With PET-OMat-S (machine-learned potential), we obtain for PdPtCoMn (Pmm2) (uniaxially strained by -1% along [100]) an energy difference ΔE with respect to the unstrained lattice of 0.881 meV atom⁻¹ and a uniaxial tensile stress (negative in compression) of -2.017 GPa.
With r2SCAN, we obtain for TiSiN2O (P21) ((001) biaxial strain, ε = +4.5%) (remark: doubtful) an energy difference ΔE with respect to the unstrained lattice of 32.98 meV atom⁻¹.
Calculations on cubic Sc2O3 (under +1.12% shear between [001] and [110]) with PBE yield an energy difference ΔE with respect to the unstrained lattice of 0.393 meV atom⁻¹ and a shear stress of 0.944 GPa.
With PBE+D3(BJ), we obtain for nevskite (BiSe) (P-3m1) ((0001) biaxial strain, ε = +1%) an energy difference ΔE with respect to the unstrained lattice of 1.357 meV atom⁻¹ and a mean in-plane stress (negative in compression) of 0.755 GPa.
With PBE, we obtain for cubic AlLaO3 (Pm-3m) (+2% (001) biaxial strain, out-of-plane dimension fixed) an energy difference ΔE with respect to the unstrained lattice of 11.40 meV atom⁻¹ and a mean in-plane stress (negative in compression) of 8.107 GPa.
With Stillinger-Weber (force field), we obtain for ordered HgSe0.2Te0.8 (Cm) (+1% (001) biaxial strain, out-of-plane dimension fixed) an energy difference ΔE with respect to the unstrained lattice of 1.898 meV atom⁻¹ and a mean in-plane stress (negative in compression) of 0.932 GPa.
With EAM (force field), we obtain for bcc Fe (Im-3m) (-1.2% uniaxial strain along [001]) an energy difference ΔE with respect to the unstrained lattice of 0.689 meV atom⁻¹ and a uniaxial tensile stress (negative in compression) of -1.545 GPa.
Calculations on WSiC2 (P63mc) (+1.5% uniaxial strain along [11-20]) with CHGNet 0.3.0 (machine-learned potential) yield an energy difference ΔE with respect to the unstrained lattice of 1.166 meV atom⁻¹ and a uniaxial tensile stress (negative in compression) of 2.193 GPa.